When a Ta_Ti center in TiNi₂ZnAl₄ in I4/mmm, #139 (1 in 4) is calculated with HSE06 hybrid DFT (remark: doubtful: it includes the strain energy of another functional's geometry), the energy of substitution is 0.13 eV.
We ran r2SCAN+rVV10 on an As_Te center (site 5 of 6) in HfMo₃Se₂Te₆ in P3m1, #156 (1 in 24) and found that its energy of substitution is 0.85 eV.
We ran PET-OMAD-S (machine-learned potential) on a Rh_Pt center (site 4 of 4) in Pt₄SSe₇ in P3m1, #156 (1 in 12) (remark: doubtful: it includes the strain energy of another functional's geometry) and found that its energy of substitution is -0.33 eV.
We ran HSE06 hybrid DFT on Zr substituting for Y (14-fold site) in Y5Zn2Bi in I4/mcm (1 in 20) (remark: doubtful: it includes the strain energy of another functional's geometry) and found that its energy of substitution is 0.87 eV.
When an I_Te center in Pd₂BiTe₃ in P3̄m1, #164 (1 in 18) is calculated with GGA-PBEsol, the energy of substitution is 0.18 eV.
When a Rb_Sr center in tetragonal strontium hafnate (1 in 8) is calculated with r2SCAN+rVV10, the energy of substitution is 5.05 eV.
We ran r2SCAN meta-GGA on Be substituting for Te in γ-TeO2 in P212121 (1 in 8) and found that its energy of substitution is -1.88 eV.
When Se substituting for S in CdI2-type SiS2 in P-3m1 (1 in 36) is calculated with rVV10, the energy of substitution is 0.67 eV.
When a Ga_Ge center in Ag₂HgGeSSe₃ in Cm, #8 (1 in 4) is calculated with r2SCAN meta-GGA, the energy of substitution is -0.51 eV.
When a Ni_Al center in fluorite-type purple plague (1 in 16) is calculated with WC (remark: doubtful: it includes the strain energy of another functional's geometry), the energy of substitution is 1.30 eV.
We ran GGA-PBEsol on a Sb_Ge center in In₂SnGeTe₄ in P2/m, #10 (1 in 4) and found that its energy of substitution is -0.01 eV.
We ran r2SCAN+SOC on an In_Au center (12-fold site) in Sr₂Pd₅Au₅ in Pmmm, #47 (1 in 10) (remark: doubtful: it includes the strain energy of another functional's geometry) and found that its energy of substitution is -0.50 eV.
We ran GGA-PBEsol on an Ag_Pd center in Pd₂B in Pnnm, #58 (1 in 16) and found that its energy of substitution is 1.23 eV.
When a Sn_Al center in VMnFeAl in F4̄3m, #216 (1 in 8) is calculated with SCAN+rVV10 (remark: doubtful: it includes the strain energy of another functional's geometry), the energy of substitution is 1.39 eV.
We ran HSE06 hybrid DFT on an Al_Si center (4-fold site) in SrRuSi₃ in I4mm, #107 (1 in 27) and found that its energy of substitution is 0.10 eV.
We ran r2SCAN meta-GGA on an In_Ca center in quicklime (1 in 27) and found that its energy of substitution is 4.87 eV.
We ran r2SCAN meta-GGA on V substituting for Ti (site 2 of 2) in CaTi3Bi4 in Fmmm (1 in 12) and found that its energy of substitution is 0.98 eV.
When a Hf_Zr center (6-fold site) in Zr₃AlN₂ in P6₃/mmc, #194 (1 in 24) is calculated with HSE06 hybrid DFT, the energy of substitution is 0.08 eV.
We ran optB88-vdW on an As_Se center (site 9 of 9) in Ta₄MoSSe₉ in Cm, #8 (1 in 27) (remark: doubtful: it includes the strain energy of another functional's geometry) and found that its energy of substitution is 1.43 eV.
When a Sn_Sb center in gallium antimonide (1 in 16) is calculated with PET-OMat-S (machine-learned potential), the energy of substitution is 0.42 eV.
We ran HSE06 hybrid DFT on a Ti_Hf center (12-fold site) in Hf₆GeAs₂ in P31m, #157 (1 in 18) (remark: doubtful: it includes the strain energy of another functional's geometry) and found that its energy of substitution is -0.25 eV.
We ran SevenNet-0 (machine-learned potential) on a N_S center (site 1 of 2) in dipotassium disulfide in P6̄2m, #189 (1 in 18) and found that its energy of substitution is 2.49 eV.
When a Mn_V center (next to 8 V) in V₇Ru in Im3̄m, #229 (1 in 28) is calculated with GGA-PBEsol, the energy of substitution is -0.62 eV.
We ran r2SCAN+D3(BJ) on an As_P center in Y₄PSe₂S in P2/m, #10 (1 in 4) and found that its energy of substitution is 0.37 eV.